Simulation summary

Calculations on an O atom (in H3O2Si; bonded to H and O; accepting an H bond from O, donating an H bond to O) of the adsorbed product of the step O-SiH3* + H2O2 → O-SiH2(OOH)* + H2 (earlier: SiH3(NiPr2) binds at O-H and loses NiPr2 as HNiPr2) on α-cristobalite SiO2(101) surface with 4.9 single silanol groups per nm² (coverage 0.61 per nm²) with r²SCAN ΔSCF on r²SCAN+rVV10 geometries (remark: not checked against measurements; the product may have lower forms) yield a ΔEB^IS(O 1s) with respect to O bound to H and O in gaseous H2O2 of 0.43 eV.
Calculations on an O atom (in C5H7O2; bonded to C, and to 2 La of the surface) of reacted acetylacetone (enol) (split into C5H7O2 (on La) and H (on O)) on bare hexagonal La2O3(0001) (coverage 0.83 per nm²) with r²SCAN ΔSCF on r²SCAN+rVV10 geometries (remark: its lab check passed, but had no case like this; the substrate's O line converged slowly; other products may be lower) yield an initial-state component of the O 1s binding energy shift with respect to the substrate line of 2.00 eV.
With PBEsol ΔSCF on HSE06 geometries, we obtain for an O atom (bonded to 2 Si at 1.63 to 1.66 Å with an angle of 164°; 3.5 Å from the defect's centre; 1.0 Å into the amorphous SiO2 from the interface at the Si face (0001) of 4H-SiC) at an O vacancy with added F (charge 0; spin moment 1 μB; 1.0 Å into the amorphous SiO2 from the interface at the Si face (0001) of 4H-SiC) in a stack of SiO2 on 4H-SiC(0001) and (000-1) (remark: atoms' shifts narrowly missed their lab check; one small model of the interface) an O 1s ΔBE, initial-state part (with defect minus without, same atom) of 0.08 eV and an O 1s chemical shift due to final-state effects, relative to the same atom in the defect-free system of -0.04 eV.
Calculations on an O atom (bonded to H and C) of intact adsorbed HCOOH on bare Cu2O(111) (coverage 0.81 per nm²) with r²SCAN ΔSCF on r²SCAN+rVV10 geometries (remark: not checked against measurements; another termination may be more stable; the surface is metastable, as it has a lower form; partly dissociated, with a bond stretched by over 18%; includes a rearrangement of the slab) yield an initial-state contribution to the O 1s core-level shift relative to O bonded to H and C in gaseous HCOOH of -0.32 eV.
With r²SCAN ΔSCF on r²SCAN+rVV10 geometries, we obtain for an O atom (bonded to N of the surface) of reacted O3 (split into H2NO (with NH2 from the slab, with no bond to the surface) and O2 (on Ga)) on GaN(10-10) fully covered with Ga-NH2 and N-H groups (one NH2 per top Ga, one H per top N) (coverage 1.01 per nm²) (remark: not checked against measurements; other products may be lower) an initial-state contribution to the O 1s core-level shift relative to O bonded to O in gas-phase O3 of -1.80 eV.
With PBEsol ΔSCF on HSE06 geometries, we obtain for an O atom (bonded to 1 H at 0.97 Å, 1 Si at 1.69 Å and 1 In at 2.25 Å; bonded to the added H; 0.8 Å into the amorphous SiO2 from the interface) at N on O's site with added H (charge +5; spin moment 1 μB; 0.9 Å into the amorphous InGaZnO4 from the interface) in a stack of model 2 of the amorphous SiO2/amorphous InGaZnO4 heterostructure (remark: atoms' shifts narrowly missed their lab check; one small model of the interface; includes a wider rearrangement of the stack; an unsure alignment; atoms move off their sites; includes this model's interface dipole) an O 1s initial-state shift with respect to the average binding energy in the interior of the amorphous InGaZnO4 without the defect of 2.21 eV and a final-state term in ΔEB(O 1s), taking the interior mean of the defect-free amorphous InGaZnO4 as zero of 1.56 eV.
Calculations on an O atom (bonded to 1 H at 0.97 Å, 3 Zn at 2.07 to 2.27 Å and 1 In at 2.39 Å; bonded to the added H; 7.0 Å into the amorphous InGaZn4O7 from the interface) at N on O's site with added H (charge +5; spin moment 1 μB; 6.7 Å into the amorphous InGaZn4O7 from the interface) in a stack of a-Al2O3 on a-InGaZn4O7 with PBEsol ΔSCF on HSE06 geometries (remark: atoms' shifts narrowly missed their lab check; one small model of the interface; includes a wider rearrangement of the stack; an unsure alignment; atoms move off their sites) yield an O 1s initial-state shift with respect to the average binding energy in the interior of the amorphous InGaZn4O7 without the defect of 1.23 eV and a final-state term in ΔEB(O 1s), taking the interior mean of the defect-free amorphous InGaZn4O7 as zero of 0.63 eV.
Calculations on an O atom (bonded to 2 Si at 1.64 Å with an angle of 138°; 2.5 Å from the defect's centre; 0.1 Å into the Si0.75Ge0.25 from the Si0.75Ge0.25/SiO2 interface at the channel's lower face) at interstitial H (charge 0; spin moment 1 μB; 1.4 Å into the amorphous SiO2 from the Si0.75Ge0.25/SiO2 interface at the channel's lower face) in a stack of HfO2/SiO2 dielectric stack on the (001) surface of Si0.75Ge0.25 constrained in plane to the Si lattice constant with PBEsol ΔSCF on HSE06 geometries (remark: atoms' shifts narrowly missed their lab check; one small model of the interface; the alloy is an ordered stand-in; includes this model's interface dipole) yield a ΔEIS(O 1s) relative to the mean line in defect-free amorphous SiO2 on the channel's upper face of -0.10 eV and a final-state contribution to the O 1s core-level shift, referenced to the mean line in the defect-free amorphous SiO2 on the channel's upper face of -1.06 eV.
With r²SCAN ΔSCF on r²SCAN+rVV10 geometries, we obtain for an O atom (bonded to O and Hf of the surface; accepting an H bond from O) of adsorbed atomic O on HfO2(001) (monoclinic, hydroxylated, bridging OH at 7.6 nm⁻²) (coverage 0.95 per nm²) (remark: its lab check passed, but had no case like this) an initial-state component of the O 1s binding energy shift with respect to the substrate line of 0.99 eV.
Calculations on an O atom (bonded to C and Si, and to Cu of the surface; one of 2 alike) of intact adsorbed SiMe2(OMe)2 on bare Cu(111) slab (coverage 1.14 per nm²) with r²SCAN ΔSCF on r²SCAN+rVV10 geometries (remark: not checked against measurements) yield an initial-state part of the O 1s shift (relative to O bonded to C and Si in gaseous SiMe2(OMe)2, after adding the adsorbate-free surface's work function) of 2.23 eV.
Calculations on an O atom (bonded to 3 Zr at 2.06 to 2.29 Å; 3.2 Å from the defect's centre; 5.8 Å into the amorphous ZrO2 from the other interface) at an O vacancy (charge +1; spin moment 1 μB; 5.7 Å into the amorphous ZrO2 from the interface) in a stack of a-ZrO2 on a-Al2O3 with PBEsol ΔSCF on HSE06 geometries (remark: atoms' shifts narrowly missed their lab check; one small model of the interface) yield an O 1s initial-state shift with respect to the average binding energy in the interior of the amorphous ZrO2 without the defect of 0.07 eV and a final-state term in ΔEB(O 1s), taking the interior mean of the defect-free amorphous ZrO2 as zero of -0.13 eV.
Calculations on a surface O atom (bonded to W of the adsorbate; 4.6 Å above the adsorbate-free surface's top heavy atom) beside reacted WCl6 (split into Cl5OW (with O from the slab, on Al) and Cl (on Al)) on clean α-Al2O3(0001) surface (coverage 0.73 per nm²) with r²SCAN ΔSCF on r²SCAN+rVV10 geometries (remark: its lab check passed, but had no case like this; other products may be lower) yield an initial-state component of the O 1s binding energy shift with respect to the substrate line of 2.97 eV.
Calculations on Mg on Zr's site next to N on O's site in monoclinic ZrO2 (P21/c) (charge +3, on the O site with 3 Zr at 2.05 to 2.16 Å, atom: O with 1 N at 1.28 Å, 1 Mg at 2.24 Å and 2 Zr at 2.44 to 2.59 Å, 1.3 Å from the defect) with r²SCAN ΔSCF (remark: such values missed their lab check) yield an initial-state contribution to the O 1s core-level shift relative to the same site in the perfect crystal of 4.47 eV.